Calculations on K2 O6 Ta1 Zr1 (space group No. 225) (+2.25% biaxial strain parallel to (001), zero out-of-plane strain) with hybrid DFT (HSE06) yield a theoretical energy gap of 0.0 eV.